First-principles data

isolated neutral Se–Os atom pair, lowest electronic state found, relative to the separated-atom limit by scalar-relativistic r2SCAN (remark: not checked against measurements) → interaction energy (0.8 Å apart) 526.6 eV, interaction energy (0.9 Å apart) 323.2 eV, interaction energy (1 Å apart) 201.6 eV
isolated neutral Co–Nb atom pair, lowest electronic state found, relative to the separated-atom limit by scalar-relativistic r2SCAN (remark: not checked against measurements) → interaction energy (0.25 Å apart) 11208.9 eV, interaction energy (0.3 Å apart) 7264.3 eV, interaction energy (0.35 Å apart) 4846.0 eV, interaction energy (0.4 Å apart) 3376.7 eV, interaction energy (0.45 Å apart) 2410.8 eV, interaction energy (0.5 Å apart) 1758.7 eV
isolated neutral F–Cu atom pair, lowest electronic state found, relative to the separated-atom limit by scalar-relativistic MP2 (remark: not checked against measurements) → interaction energy (1 Å apart) 30.06 eV, interaction energy (1.1 Å apart) 15.26 eV, interaction energy (1.2 Å apart) 6.131 eV, interaction energy (1.3 Å apart) 0.696 eV, interaction energy (1.4 Å apart) -2.267 eV, interaction energy (1.5 Å apart) -3.730 eV
isolated neutral B–Ga atom pair, lowest electronic state found, relative to the separated-atom limit by scalar-relativistic MP2 (remark: not checked against measurements) → interaction energy (0.8 Å apart) 67.26 eV, interaction energy (0.9 Å apart) 43.16 eV, interaction energy (1 Å apart) 28.24 eV, interaction energy (1.1 Å apart) 18.49 eV, interaction energy (1.2 Å apart) 11.62 eV, interaction energy (1.3 Å apart) 7.185 eV
an isolated pair of neutral I and Ba atoms, lowest electronic state found, relative to the separate atoms by scalar-relativistic r2SCAN (remark: not checked against measurements) → interaction energy (0.35 Å apart) 10472.7 eV, interaction energy (0.4 Å apart) 7279.1 eV, interaction energy (0.45 Å apart) 5211.6 eV, interaction energy (0.5 Å apart) 3808.8 eV, interaction energy (0.6 Å apart) 2093.1 eV, interaction energy (0.7 Å apart) 1268.6 eV
isolated neutral Kr–Pt atom pair, lowest electronic state found, relative to the separated-atom limit by scalar-relativistic Hartree-Fock (remark: not checked against measurements; lacks spin-orbit coupling, which matters here) → interaction energy (1.8 Å apart) 7.220 eV, interaction energy (2 Å apart) 3.293 eV, interaction energy (2.2 Å apart) 1.816 eV, interaction energy (2.4 Å apart) 1.080 eV, interaction energy (2.6 Å apart) 0.610 eV
an isolated pair of neutral Ca and Mn atoms, lowest electronic state found, relative to the separate atoms by scalar-relativistic r2SCAN (remark: not checked against measurements) → interaction energy (1.1 Å apart) 41.03 eV, interaction energy (1.2 Å apart) 25.94 eV, interaction energy (1.3 Å apart) 16.35 eV, interaction energy (1.4 Å apart) 10.44 eV, interaction energy (1.5 Å apart) 6.606 eV, interaction energy (1.6 Å apart) 4.207 eV
isolated neutral Rh–Ta atom pair, lowest electronic state found, relative to the separated-atom limit by scalar-relativistic r2SCAN (remark: not checked against measurements) → interaction energy (0.35 Å apart) 10879.9 eV, interaction energy (0.4 Å apart) 7435.5 eV, interaction energy (0.45 Å apart) 5163.5 eV, interaction energy (0.5 Å apart) 3627.4 eV, interaction energy (0.6 Å apart) 1928.9 eV, interaction energy (0.7 Å apart) 1094.8 eV
isolated neutral Ge–Hg atom pair, lowest electronic state found, relative to the separated-atom limit by scalar-relativistic Hartree-Fock (remark: not checked against measurements) → interaction energy (1.4 Å apart) 36.30 eV, interaction energy (1.5 Å apart) 23.72 eV, interaction energy (1.6 Å apart) 15.57 eV, interaction energy (1.8 Å apart) 6.724 eV, interaction energy (2 Å apart) 2.844 eV, interaction energy (2.2 Å apart) 1.125 eV
isolated neutral Sn–Lu atom pair, lowest electronic state found, relative to the separated-atom limit by scalar-relativistic PBE0 (remark: not checked against measurements) → interaction energy (1.5 Å apart) 34.07 eV, interaction energy (1.6 Å apart) 22.63 eV, interaction energy (1.8 Å apart) 9.681 eV, interaction energy (2 Å apart) 3.634 eV, interaction energy (2.2 Å apart) 0.426 eV, interaction energy (2.4 Å apart) -1.169 eV
an isolated pair of neutral Fe and As atoms, lowest electronic state found, relative to the separate atoms by scalar-relativistic LDA (remark: not checked against measurements) → interaction energy (0.6 Å apart) 748.2 eV, interaction energy (0.7 Å apart) 443.8 eV, interaction energy (0.8 Å apart) 266.8 eV, interaction energy (0.9 Å apart) 160.4 eV, interaction energy (1 Å apart) 96.23 eV, interaction energy (1.1 Å apart) 57.55 eV
isolated neutral F–Tl atom pair, lowest electronic state found, relative to the separated-atom limit by scalar-relativistic PBE0 (remark: not checked against measurements) → interaction energy (0.6 Å apart) 628.1 eV, interaction energy (0.7 Å apart) 365.6 eV, interaction energy (0.8 Å apart) 220.8 eV
isolated neutral Sb–Xe atom pair, lowest electronic state found, relative to the separated-atom limit by scalar-relativistic PBE0 (remark: not checked against measurements) → interaction energy (0.35 Å apart) 9893.8 eV, interaction energy (0.4 Å apart) 6943.8 eV, interaction energy (0.45 Å apart) 5003.6 eV, interaction energy (0.5 Å apart) 3698.4 eV, interaction energy (0.6 Å apart) 2076.0 eV, interaction energy (0.7 Å apart) 1236.7 eV
an isolated pair of neutral Kr and Re atoms, lowest electronic state found, relative to the separate atoms by scalar-relativistic LDA (remark: not checked against measurements; lacks spin-orbit coupling, which matters here) → interaction energy (1.1 Å apart) 140.6 eV, interaction energy (1.2 Å apart) 90.78 eV, interaction energy (1.3 Å apart) 59.44 eV, interaction energy (1.4 Å apart) 39.26 eV, interaction energy (1.5 Å apart) 25.78 eV, interaction energy (1.6 Å apart) 16.98 eV
isolated neutral Na–Br atom pair, lowest electronic state found, relative to the separated-atom limit by scalar-relativistic LDA (remark: not checked against measurements) → interaction energy (1.8 Å apart) -0.586 eV, interaction energy (2 Å apart) -2.823 eV
an isolated pair of neutral Co and Kr atoms, lowest electronic state found, relative to the separate atoms by scalar-relativistic CCSD(T) (remark: not checked against measurements) → interaction energy (0.8 Å apart) 300.1 eV, interaction energy (0.9 Å apart) 176.6 eV, interaction energy (1 Å apart) 108.5 eV, interaction energy (1.1 Å apart) 68.78 eV, interaction energy (1.2 Å apart) 44.41 eV, interaction energy (1.3 Å apart) 29.00 eV